Simulation summary

DFT-r2SCAN gives Be(BF4)2 (beryllium tetrafluoroborate) in P-4 a magnetic moment of 0.00 μ_B/atom. DFT-PBE predicts that DyS in Fm-3m (remark: 4f moments left out) has a magnetic moment of 0.00 μ_B/atom. DFT-r2SCAN gives Sc2Zr3Sb3 in P63/mcm a magnetic moment of 0.19 μ_B/atom. DFT-r2SCAN predicts that Cs4BaU3O12 in Im-3m has a magnetic moment of 0.00 μ_B/atom. DFT-PBE predicts that Li2PdO3 in C2/m has a magnetic moment of 0.00 μ_B/atom. r2SCAN+rVV10 gives BaSnB2Se6 in R-3 a magnetic moment of 0.00 μ_B/atom. DFT-r2SCAN predicts that double perovskite Ca2CrOsO6 has a magnetic moment of 0.00 μ_B/atom. rev-vdW-DF2 predicts that Bi2SnSe4 in R-3m has a magnetic moment of 0.00 μ_B/atom. DFT-r2SCAN predicts that Ta3Cr3SiP2 in P-62m has a magnetic moment of 0.00 μ_B/atom. r2SCAN+rVV10 predicts that KMnCrTe2 in P4_2/mmc has a magnetic moment of 0.00 μ_B/atom. DFT-r2SCAN gives MnThSe3 in Cmcm a magnetic moment of 0.00 μ_B/atom. HSE06+D3 gives NOBr (nitrosyl bromide) in Pnma a magnetic moment of 0.00 μ_B/atom. DFT-r2SCAN predicts that KInSn2 in C222_1 has a magnetic moment of 0.00 μ_B/atom. r2SCAN+rVV10 predicts that AgHg4O4I in Cc has a magnetic moment of 0.00 μ_B/atom. DFT-r2SCAN predicts that Lu2Zr2N in P-3m1 has a magnetic moment of 0.21 μ_B/atom. DFT-r2SCAN gives Hf3Ti2Ni4Ir11 in P4/mmm a magnetic moment of 0.00 μ_B/atom. r2SCAN+U gives Ba2MnFeO6 in Cc a magnetic moment of 0.00 μ_B/atom. r2SCANh gives ordered Mg0.8Cd0.2S in I-4m2 a magnetic moment of 0.00 μ_B/atom. DFT-r2SCAN gives Cu2GaAlSe4 in I-42m a magnetic moment of 0.00 μ_B/atom. r2SCAN+U+rVV10 predicts that Cu2MnBr6 in C2/m (remark: the magnetic order is undecided) has a magnetic moment of 0.33 μ_B/atom. DFT-r2SCAN predicts that Ca5Ir2Ge in I4/mcm has a magnetic moment of 0.02 μ_B/atom. DFT-HSE06 predicts that MnPd2F6 in R3 has a magnetic moment of 0.56 μ_B/atom. r2SCAN+rVV10 gives Cs2HgPtF6 in I4/mmm a magnetic moment of 0.00 μ_B/atom. r2SCAN+U+rVV10 predicts that RbCoO2 in P4/nmm has a magnetic moment of 0.00 μ_B/atom. DFT-r2SCAN gives pyrite-type copper disulfide a magnetic moment of 0.00 μ_B/atom. r2SCAN+rVV10 gives MnCu in P4/nmm a magnetic moment of 0.03 μ_B/atom. DFT-r2SCAN gives Fe2Si (diiron silicide) in P-3m1 a magnetic moment of 0.00 μ_B/atom. DFT (LDA) predicts that Mg8Zr2As3Se7 in R3m has a magnetic moment of 0.00 μ_B/atom. r2SCAN+rVV10 predicts that ClO2F in P21/c has a magnetic moment of 0.00 μ_B/atom. DFT-r2SCAN gives Li2S2 (lithium disulfide) in Pnnm a magnetic moment of 0.00 μ_B/atom. r2SCAN+U gives FeSbO3 in R3m a magnetic moment of 0.00 μ_B/atom. DFT-HSE06 predicts that Rb2NaInP2 in Ibam has a magnetic moment of 0.00 μ_B/atom.